Computed values

Calculations on MgSnSb2 [#122] (temperature: 900, bands: hse06, carriers: electrons, doping: 19) with phonons at Γ and the response to a field (r2SCAN) yield a static permittivity, as AMSET was given it of 13.8 and a polar phonon's effective energy of 24 meV.
Calculations on Sn3Te2Se [Pnma] (temperature: 900, bands: hse06, carriers: electrons, doping: 19) with phonons at Γ and the response to a field (r2SCAN) yield a static permittivity, as AMSET was given it of 28.0 and a polar phonon's effective energy of 16 meV.
Calculations on Ni2In2O7 [#227] (temperature: 900, bands: hse06, carriers: electrons, doping: 19) with phonons at Γ and the response to a field (r2SCAN+U) yield a static permittivity, as AMSET was given it of 17.4 and a polar phonon's effective energy of 39 meV.
Calculations on AgIn5S8 [#216] (temperature: 600, bands: hse06, carriers: holes, doping: 19) with phonons at Γ and the response to a field (r2SCAN) yield a static permittivity, as AMSET was given it of 13.1 and a polar phonon's effective energy of 36 meV.
With phonons at Γ and the response to a field (r2SCAN), we obtain for Hg3Zn4Se7 [#173] (temperature: 900, bands: hse06, carriers: electrons, doping: 19) a static permittivity, as AMSET was given it of 13.8 and a polar phonon's effective energy of 18 meV.
With phonons at Γ and the response to a field (r2SCAN+rVV10), we obtain for CdBr [#194] (temperature: 600, bands: hse06, carriers: holes, doping: 19) a static permittivity, as AMSET was given it of 7.8 and a polar phonon's effective energy of 18 meV.
With phonons at Γ and the response to a field (r2SCAN), we obtain for Cu4CdZnO8 [#119] a static permittivity, as AMSET was given it of 11.4 and a polar phonon's effective energy of 33 meV.
Calculations on Tl2CuZnScTe4 [#160] (temperature: 600, bands: hse06, carriers: holes, doping: 19) with phonons at Γ and the response to a field (r2SCAN) yield a static permittivity, as AMSET was given it of 22.6 and a polar phonon's effective energy of 14 meV.
With phonons at Γ and the response to a field (r2SCAN), we obtain for Ag2ZnGeTe4 [#82] (temperature: 300, bands: hse06, carriers: electrons, doping: 19) a static permittivity, as AMSET was given it of 13.9 and a polar phonon's effective energy of 19 meV.
With phonons at Γ and the response to a field (r2SCAN+rVV10), we obtain for PdAu2SiSe4 [#72] (temperature: 900, bands: hse06, carriers: holes, doping: 19) a static permittivity, as AMSET was given it of 9.7 and a polar phonon's effective energy of 22 meV.
With phonons at Γ and the response to a field (r2SCAN+rVV10), we obtain for OsW2Te4 [#1] a static permittivity, as AMSET was given it of 18.2 and a polar phonon's effective energy of 19 meV.
With phonons at Γ and the response to a field (r2SCAN+rVV10), we obtain for CdTe2 [#205] (temperature: 900, bands: hse06, carriers: electrons, doping: 19) a static permittivity, as AMSET was given it of 21.1 and a polar phonon's effective energy of 14 meV.